{"formula": "PdY6Br10", "sg": "P-1", "case": "mobile holes (h⁺)", "xc": "HSE06 + spin-orbit coupling", "300 K Seebeck coefficient when doped to 1e+18 carriers per cubic centimeter [μV K⁻¹]": 550, "300 K Seebeck coefficient when doped to 1e+19 carriers per cubic centimeter [μV K⁻¹]": 354, "300 K Seebeck coefficient when doped to 1e+20 carriers per cubic centimeter [μV K⁻¹]": 174, "300 K Seebeck coefficient when doped to 1e+21 carriers per cubic centimeter [μV K⁻¹]": 38}
{"formula": "Hg(NO3)I", "sg": "Pnma", "case": "electrons", "xc": "r2SCAN + spin-orbit coupling", "300 K Seebeck coefficient when doped to 1e+18 carriers per cubic centimeter [μV K⁻¹]": -578, "300 K Seebeck coefficient when doped to 1e+19 carriers per cubic centimeter [μV K⁻¹]": -382, "300 K Seebeck coefficient when doped to 1e+20 carriers per cubic centimeter [μV K⁻¹]": -199, "300 K Seebeck coefficient when doped to 1e+21 carriers per cubic centimeter [μV K⁻¹]": -54}
{"formula": "LaLiGe2", "sg": "Pnma", "case": "mobile holes (h⁺)", "xc": "HSE06 + spin-orbit coupling", "300 K Seebeck coefficient when doped to 1e+18 carriers per cubic centimeter [μV K⁻¹]": 5, "300 K Seebeck coefficient when doped to 1e+19 carriers per cubic centimeter [μV K⁻¹]": 5, "300 K Seebeck coefficient when doped to 1e+20 carriers per cubic centimeter [μV K⁻¹]": 5, "300 K Seebeck coefficient when doped to 1e+21 carriers per cubic centimeter [μV K⁻¹]": 7}
{"formula": "SnBa2Te3", "sg": "C2/c", "case": "mobile holes (h⁺)", "xc": "HSE06 + spin-orbit coupling", "300 K Seebeck coefficient when doped to 1e+18 carriers per cubic centimeter [μV K⁻¹]": 677, "300 K Seebeck coefficient when doped to 1e+19 carriers per cubic centimeter [μV K⁻¹]": 479, "300 K Seebeck coefficient when doped to 1e+20 carriers per cubic centimeter [μV K⁻¹]": 284, "300 K Seebeck coefficient when doped to 1e+21 carriers per cubic centimeter [μV K⁻¹]": 106}
{"formula": "Na2YbCdSb2", "sg": "Pmc21", "case": "electrons", "xc": "r2SCAN + spin-orbit coupling", "remark": "The undoped crystal's own electrons and holes change the coefficient by 10 μV/K or more up to 10²⁰ per cm³ at 300 K, up to 10²⁰ at 600 K and up to 10²¹ at 900 K, and the second set's often at heavier doping and lower temperature too. Those values hang on the overlap, and on giving electrons and holes the same relaxation time. r2SCAN can close a real gap. HSE06 gives these bands a gap of 0.68 eV", "300 K Seebeck coefficient when doped to 1e+18 carriers per cubic centimeter [μV K⁻¹]": -122, "300 K Seebeck coefficient when doped to 1e+19 carriers per cubic centimeter [μV K⁻¹]": -121, "300 K Seebeck coefficient when doped to 1e+20 carriers per cubic centimeter [μV K⁻¹]": -114, "300 K Seebeck coefficient when doped to 1e+21 carriers per cubic centimeter [μV K⁻¹]": -44}
{"formula": "Si2CN4", "sg": "Aea2", "case": "free carriers (electrons)", "xc": "HSE06 + spin-orbit coupling", "300 K Seebeck coefficient when doped to 1e+18 carriers per cubic centimeter [μV K⁻¹]": -572, "300 K Seebeck coefficient when doped to 1e+19 carriers per cubic centimeter [μV K⁻¹]": -374, "300 K Seebeck coefficient when doped to 1e+20 carriers per cubic centimeter [μV K⁻¹]": -184, "300 K Seebeck coefficient when doped to 1e+21 carriers per cubic centimeter [μV K⁻¹]": -63}
{"formula": "SnSe2", "sg": "Fd-3m", "case": "electrons", "xc": "r2SCAN + spin-orbit coupling", "remark": "The undoped crystal's own electrons and holes change the coefficient by 10 μV/K or more up to 10¹⁸ per cm³ at 600 K and up to 10¹⁹ at 900 K, and the second set's often at heavier doping and lower temperature too. Those values hang on the gap, and on giving electrons and holes the same relaxation time. r2SCAN usually makes a gap too narrow. HSE06 gives these bands a gap of 0.92 eV", "300 K Seebeck coefficient when doped to 1e+18 carriers per cubic centimeter [μV K⁻¹]": -457, "300 K Seebeck coefficient when doped to 1e+19 carriers per cubic centimeter [μV K⁻¹]": -266, "300 K Seebeck coefficient when doped to 1e+20 carriers per cubic centimeter [μV K⁻¹]": -102, "300 K Seebeck coefficient when doped to 1e+21 carriers per cubic centimeter [μV K⁻¹]": -24}
{"formula": "In4Se3", "sg": "Pnnm", "case": "electrons", "xc": "r2SCAN + spin-orbit coupling", "remark": "The undoped crystal's own electrons and holes change the coefficient by 10 μV/K or more up to 10¹⁸ per cm³ at 600 K and up to 10¹⁹ at 900 K, and the second set's often at heavier doping and lower temperature too. Those values hang on the gap, and on giving electrons and holes the same relaxation time. r2SCAN usually makes a gap too narrow. HSE06 gives these bands a gap of 0.59 eV", "300 K Seebeck coefficient when doped to 1e+18 carriers per cubic centimeter [μV K⁻¹]": -285, "300 K Seebeck coefficient when doped to 1e+19 carriers per cubic centimeter [μV K⁻¹]": -111, "300 K Seebeck coefficient when doped to 1e+20 carriers per cubic centimeter [μV K⁻¹]": -48}
{"formula": "c-HfO2", "case": "mobile holes (h⁺)", "xc": "HSE06 + spin-orbit coupling", "300 K Seebeck coefficient when doped to 1e+18 carriers per cubic centimeter [μV K⁻¹]": 622, "300 K Seebeck coefficient when doped to 1e+19 carriers per cubic centimeter [μV K⁻¹]": 425, "300 K Seebeck coefficient when doped to 1e+20 carriers per cubic centimeter [μV K⁻¹]": 232, "300 K Seebeck coefficient when doped to 1e+21 carriers per cubic centimeter [μV K⁻¹]": 81}
{"formula": "InBiSeS2", "sg": "P2_1/m", "case": "mobile holes (h⁺)", "xc": "r2SCAN + spin-orbit coupling", "remark": "The undoped crystal's own electrons and holes change the coefficient by 10 μV/K or more up to 10¹⁸ per cm³ at 900 K, and the second set's often at heavier doping and lower temperature too. Those values hang on the gap, and on giving electrons and holes the same relaxation time. r2SCAN usually makes a gap too narrow. HSE06 gives these bands a gap of 1.35 eV", "300 K Seebeck coefficient when doped to 1e+18 carriers per cubic centimeter [μV K⁻¹]": 686, "300 K Seebeck coefficient when doped to 1e+19 carriers per cubic centimeter [μV K⁻¹]": 488, "300 K Seebeck coefficient when doped to 1e+20 carriers per cubic centimeter [μV K⁻¹]": 292, "300 K Seebeck coefficient when doped to 1e+21 carriers per cubic centimeter [μV K⁻¹]": 107}
{"formula": "Zn3MgO4", "sg": "Cm", "case": "mobile holes (h⁺)", "xc": "r2SCAN + spin-orbit coupling", "300 K Seebeck coefficient when doped to 1e+18 carriers per cubic centimeter [μV K⁻¹]": 641, "300 K Seebeck coefficient when doped to 1e+19 carriers per cubic centimeter [μV K⁻¹]": 444, "300 K Seebeck coefficient when doped to 1e+20 carriers per cubic centimeter [μV K⁻¹]": 259, "300 K Seebeck coefficient when doped to 1e+21 carriers per cubic centimeter [μV K⁻¹]": 116}
{"formula": "ZrHf3O8", "sg": "P-1", "case": "mobile holes (h⁺)", "xc": "r2SCAN + spin-orbit coupling", "300 K Seebeck coefficient when doped to 1e+18 carriers per cubic centimeter [μV K⁻¹]": 683, "300 K Seebeck coefficient when doped to 1e+19 carriers per cubic centimeter [μV K⁻¹]": 486, "300 K Seebeck coefficient when doped to 1e+20 carriers per cubic centimeter [μV K⁻¹]": 291, "300 K Seebeck coefficient when doped to 1e+21 carriers per cubic centimeter [μV K⁻¹]": 113}